{"formula": "rhombohedral PaRu3Sc3", "sg": "R3m, rhombohedral", "case": "(11-23) surface", "xc": "r²SCAN", "surface energy [J/m2]": 1.61}
{"formula": "monoclinic Ag3GeO4", "sg": "C2, monoclinic", "case": "(001) surface", "xc": "r²SCAN", "surface energy [J/m2]": 0.32}
{"formula": "orthorhombic C2FNOS", "sg": "Pca2_1, orthorhombic", "case": "(101) surface", "xc": "r2SCAN+rVV10", "surface energy [J/m2]": 0.14}
{"formula": "orthorhombic AlO5Ti2", "sg": "Cmcm, orthorhombic", "case": "(100) surface", "xc": "r²SCAN", "surface energy [J/m2]": 1.08}
{"formula": "cubic Ba4Pd3", "sg": "I-43d, cubic", "case": "(110) surface", "xc": "r²SCAN", "surface energy [J/m2]": 0.53}
{"formula": "monoclinic CuZr2", "sg": "C2/m, monoclinic", "case": "(31-1) surface", "xc": "r²SCAN", "surface energy [J/m2]": 1.68}
{"formula": "Sn2Te5", "sg": "C2/m", "case": "(111) surface", "xc": "r²SCAN", "surface energy [J/m2]": 0.18}
{"formula": "PrIn2Bi", "sg": "P4/mmm", "case": "(101) surface", "xc": "r²SCAN", "surface energy [J/m2]": 0.61}
{"formula": "orthorhombic CuGeZr", "sg": "Pnma, orthorhombic", "case": "(210) surface", "xc": "PBEsol", "surface energy [J/m2]": 1.74}
{"formula": "hexagonal CuGa3Pr2", "sg": "P6/mmm, hexagonal", "case": "(10-11) surface", "xc": "r²SCAN", "surface energy [J/m2]": 1.19}
{"formula": "hexagonal CaGa5", "sg": "P6/mmm, hexagonal", "case": "(11-21) surface", "xc": "LDA", "surface energy [J/m2]": 0.60}
{"formula": "cubic Al3GaSb4", "sg": "P-43m, cubic", "case": "(210) surface", "xc": "r2SCAN+rVV10", "remark": "may be polar", "surface energy [J/m2]": 0.98}
{"formula": "rhombohedral B2O6PbSn", "sg": "R-3, rhombohedral", "case": "(0001) surface", "xc": "r²SCAN", "surface energy [J/m2]": 0.46}
{"formula": "triclinic Ge4P15SbSi4Zn8", "sg": "P1, triclinic", "case": "(01-2) surface", "xc": "r²SCAN", "surface energy [J/m2]": 0.88}
{"formula": "trigonal Fe4O9Ti2", "sg": "P-3, trigonal", "case": "(0001) surface", "xc": "r²SCAN", "surface energy [J/m2]": 0.78}
{"formula": "tetragonal MgO6Ru2", "sg": "P4_2/mnm, tetragonal", "case": "(100) surface", "xc": "r²SCAN", "surface energy [J/m2]": 1.25}
{"formula": "BaZnSiO4", "sg": "P63", "case": "(11-20) surface", "xc": "r²SCAN", "surface energy [J/m2]": 1.06}
{"formula": "orthorhombic GaP3Sr3", "sg": "Cmce, orthorhombic", "case": "(100) surface", "xc": "r²SCAN", "surface energy [J/m2]": 0.51}
{"formula": "cubic Ga8Rh4Zr3", "sg": "Fm-3m, cubic", "case": "(100) surface", "xc": "r²SCAN", "surface energy [J/m2]": 1.60}
{"formula": "La2AgN", "sg": "Cmcm", "case": "(021) surface", "xc": "r²SCAN", "surface energy [J/m2]": 0.84}
{"formula": "orthorhombic Ca2Cu3O5", "sg": "Cmmm, orthorhombic", "case": "(001) surface", "xc": "r2SCAN+rVV10", "surface energy [J/m2]": 1.22}
{"formula": "monoclinic B2Pd5", "sg": "C2/c, monoclinic", "case": "(111) surface", "xc": "RPBE", "surface energy [J/m2]": 1.26}
{"formula": "HgRh2S4", "sg": "Fd-3m", "case": "(110) surface", "xc": "r²SCAN", "remark": "may be polar", "surface energy [J/m2]": 0.98}
{"formula": "Cs2PtC2", "sg": "P-3m1", "case": "(10-10) surface", "xc": "r²SCAN", "surface energy [J/m2]": 0.23}
{"formula": "Cs4CaF6", "sg": "R-3c", "case": "(10-10) surface", "xc": "r2SCAN+rVV10", "surface energy [J/m2]": 0.40}
{"formula": "tetragonal Ag2GaInTe4", "sg": "I-4, tetragonal", "case": "(101) surface", "xc": "r2SCAN+rVV10", "surface energy [J/m2]": 0.42}
{"formula": "orthorhombic IrNbNi2", "sg": "Cmcm, orthorhombic", "case": "(110) surface, without spin polarization", "xc": "r²SCAN", "surface energy [J/m2]": 2.53}
{"formula": "orthorhombic Al3Si4Th2", "sg": "Cmce, orthorhombic", "case": "(130) surface", "xc": "r²SCAN", "surface energy [J/m2]": 1.04}
{"formula": "monoclinic Ag4AlIn3O32Se8", "sg": "C2/m, monoclinic", "case": "(20-1) surface", "xc": "r²SCAN", "surface energy [J/m2]": 0.29}
{"formula": "monoclinic N5Ti6", "sg": "C2/m, monoclinic", "case": "(20-1) surface", "xc": "r²SCAN", "surface energy [J/m2]": 1.68}
{"formula": "Hf2Be2In", "sg": "P4/mbm", "case": "(111) surface", "xc": "r²SCAN", "surface energy [J/m2]": 2.21}
{"formula": "cubic N8Ti7W", "sg": "Fm-3m, cubic", "case": "(100) surface", "xc": "r²SCAN", "surface energy [J/m2]": 1.44}